## bare Ge(100) slab with p(2×2) dimer buckling, surface Ge atom (bonded to 3 Ge, and to O of the adsorbate; 0.6 Å below the adsorbate-free surface's top heavy atom) beside the adsorbed product of the step AlMe2(OiPr) → AlMe(OiPr)* + Me*, coverage 0.78 per nm²
r²SCAN+rVV10 results
remark: the product may have lower forms
shortest Ge-Ge bond distance: 2.48 Å
upper end of the Ge–Ge bond-length range: 2.56 Å
length of the Ge-O bond to the adsorbed species: 2.03 Å